First-principles data

tetragonal V3Ta2CN4 [I4/mmm, tetragonal] was studied in r2SCAN, where its density of states within about 0.2 eV of the Fermi level equals 0.626 states/eV per atom.
Within optB88-vdW, tetragonal SnOS [P4/nmm, tetragonal] (same cell size and shape as MoOS) is found to have a density of states within about 0.2 eV of the Fermi level of 0.416 states/eV per atom.
Within AM05, monoclinic AlGa3NAs3 [Cm, monoclinic] (remark: doubtful) is found to have a density of states within about 0.2 eV of the Fermi level of 0.045 states/eV per atom.
tetragonal VNiLa2O6 [P4/mmm, tetragonal] was studied in WC, where its density of states within about 0.2 eV of the Fermi level equals 0.374 states/eV per atom, its spin polarisation near the Fermi level equals 51.53 % and its largest spin moment on one atom equals 0.883 μB.
tetragonal NiCoSi4 [P4/mmm, tetragonal] was studied in revPBE, where its density of states within about 0.2 eV of the Fermi level equals 0.202 states/eV per atom.
Within PBE, a sheet of MoSnS4 is found to have a density of states within about 0.2 eV of the Fermi level of 0.395 states/eV per atom.
Within LDA, trigonal B2CTe [P3m1, trigonal] is found to have a density of states within about 0.2 eV of the Fermi level of 0.168 states/eV per atom, a mean Fermi velocity of 5.709 10⁵ m/s, a shear modulus (Hill average) of 46.65 GPa, a Young's modulus (Hill average) of 117.5 GPa, an elastic constant C11 of 308.8 GPa and an elastic constant C12 of 33.90 GPa.
rhombohedral MoNbCSi [R3m, rhombohedral] was studied in LDA, where its density of states within about 0.2 eV of the Fermi level equals 0.863 states/eV per atom and its mean Fermi velocity equals 3.481 10⁵ m/s.